Calculated properties

| Compound | Space group | Theory | Result |
|---|---|---|---|
| orthorhombic TaNb₃Pt₄In₃Ga | I222 | r2SCAN+rVV10 | calculated least direct gap 0.72 eV |
| orthorhombic MgInGaF₆ | Pnma | HSE06 | calculated least direct gap 5.15 eV; calculated band gap with spin-orbit coupling 5.08 eV |
| OsAsP | Pmn21 | r2SCANh | calculated least direct gap 1.73 eV; calculated band gap with spin-orbit coupling 1.30 eV; density 10.42 g/cm³; energy above competing phases 3 meV/atom |
| tetragonal Sr₂MgN₂ | I4/mmm | HSE06 | calculated least direct gap 0.31 eV; calculated band gap with spin-orbit coupling 0.27 eV |
| tetragonal MgBeSn₂P₄ | I4̄ | HSE06 | calculated least direct gap 1.96 eV; calculated band gap with spin-orbit coupling 1.86 eV; density 3.69 g/cm³; energy above competing phases 36 meV/atom |
| orthorhombic Li₄GeTeSe₃ | Pmn2₁ | HSE06 | calculated least direct gap 2.53 eV; calculated band gap with spin-orbit coupling 2.39 eV |
| trigonal HfSeS | P3̄m1 | HSE06 | calculated least direct gap 1.85 eV; calculated band gap with spin-orbit coupling 0.88 eV |
| Ca7Ag24BeF48 | Cm | HSE06 | calculated least direct gap 0.33 eV |
| monoclinic Se₈S | C2 | HSE06 | calculated least direct gap 1.83 eV; calculated band gap with spin-orbit coupling 1.65 eV |
| monoclinic Ge₄Si₅O₁₈ | C2 | HSE06 | calculated least direct gap 6.69 eV |
| tetragonal Ba₂CaZrH₂O₄ | P4/mbm | HSEsol | calculated least direct gap 4.26 eV; density 5.18 g/cm³; energy above competing phases 46 meV/atom |
| orthorhombic BaSiH₄ | Pnma | HSE06 | calculated least direct gap 2.37 eV |